DFT results

According to DFT (PBEsol), chalcopyrite copper gallium sulfide (remark: doubtful: two programs disagree under PBEsol) has a calculated bandgap energy of 0.84 eV. Experiment gives CuGaS2 (I-42d) a band gap of 2.4 eV (chalcopyrite, direct).

According to rev-vdW-DF2, orthorhombic NbW₂CN₂ (Imm2) (on the lattice of Ta2NbCN2) has a calculated bandgap energy of 0.00 eV.

At the HISS level, trigonal Ga₂Zn₂LuSr (P3̄m1) shows a calculated bandgap energy of 0.00 eV.

According to MS2, trigonal Al₄CuAg₂Ir (P3m1) has a calculated bandgap energy of 0.00 eV.

At the DSH level, orthorhombic Sr₃BaSbBr₅ (Imm2) shows a calculated bandgap energy of 2.96 eV.

At the DD-r2SCANH+SOC level, rhombohedral zinc hexafluorotitanate (ZnTiF₆) (R3̄) shows a calculated bandgap energy of 9.47 eV.

According to DFT (r2SCAN), tetragonal Al₂MgTe₄ (P4/nbm) has a calculated bandgap energy of 0.53 eV.

At the r2SCAN-L level, cubic Cu₄PtNb (F4̄3m) shows a calculated bandgap energy of 0.00 eV.